Within HSEsol, neutral C in an interstitial position (C_i) in Rh3IrGe4 [Pm, #6] (32-atom host supercell) is found to have a near-Fermi-level density of states (DOS, window half-width ≈ 0.4 eV) of 0.183 states/eV per atom.